| crystal | symmetry | case | functional | remark | result |
|---|---|---|---|---|---|
| 3C-silicon carbide | - | point defect Cr<sub>i</sub>, in the lowest form on its migration path | DFT-PBEsol | not checked against measurements | principal value of the isotropic elastic dipole tensor, P, for q = +1 and E<sub>F</sub> = E<sub>VBM</sub> (positive = expansive) 16.1 eV |
| B2 ruthenium aluminide | - | point defect Li<sub>Ru</sub> | DFT-PBEsol | not checked against measurements | principal value of the isotropic elastic dipole tensor, P (positive = expansive) 1.9 eV |
| fcc copper | - | point defect Mg<sub>Cu</sub> | DFT-r2SCAN | the same calculation in PBEsol missed its lab check | principal value of the isotropic elastic dipole tensor, P (positive = expansive) 5.5 eV |
| carbon | Fd-3m, #227 | point defect Hg<sub>C</sub>, in its lowest form at each charge | DFT-HSE06 | - | principal value of the isotropic elastic dipole tensor, P, for q = +1 and E<sub>F</sub> = E<sub>VBM</sub> (positive = expansive) 47.4 eV |
| zincblende gallium arsenide | - | point defect As<sub>Ga</sub>, in its lowest form at each charge | DD-r²SCAN | - | principal value of the isotropic elastic dipole tensor, P, for q = +1 and E<sub>F</sub> = E<sub>VBM</sub> (positive = expansive) 4.0 eV |
| B2 nickel monoaluminide | - | point defect Al<sub>Ni</sub> | DFT-PBEsol | not checked against measurements | principal value of the isotropic elastic dipole tensor, P (positive = expansive) 7.4 eV |
| MgO | Fm-3m | interstitial O, in its lowest form at each charge | DD-r²SCAN | not checked against measurements | principal value of the isotropic elastic dipole tensor, P, for q = -2 and E<sub>F</sub> = E<sub>VBM</sub> (positive = expansive) 31.5 eV |
| zincblende Si<sub>0.5</sub>Ge<sub>0.5</sub> | F-43m, #216 | point defect P<sub>Ge</sub>, an ordered alloy, in its lowest form at each charge | DFT-HSE06 | not checked against measurements | principal value of the isotropic elastic dipole tensor, P, for q = +1 and E<sub>F</sub> = E<sub>VBM</sub> (positive = expansive) -2.8 eV |
| rocksalt titanium nitride | Fm-3m, #225 | point defect Y<sub>Ti</sub> | RPBE | not checked against measurements | principal value of the isotropic elastic dipole tensor, P (positive = expansive) 16.0 eV |
| diamond cubic silicon | Fd-3m, #227 | point defect Re<sub>i</sub>, in its lowest form at each charge | DFT-r2SCAN | - | principal value of the isotropic elastic dipole tensor, P, for q = -1 and E<sub>F</sub> = E<sub>VBM</sub> (positive = expansive) -1.2 eV |
| cobalt | Fm-3m, #225 | point defect Mo<sub>Co</sub> | DFT-PBEsol | the same calculation in RPBE missed its lab check | principal value of the isotropic elastic dipole tensor, P (positive = expansive) 3.9 eV |
| boron nitride | F-43m, #216 | point defect Fe<sub>B</sub>, in its lowest form at each charge | DFT-HSE06 | not checked against measurements | principal value of the isotropic elastic dipole tensor, P, for q = -1 and E<sub>F</sub> = E<sub>VBM</sub> (positive = expansive) 27.0 eV |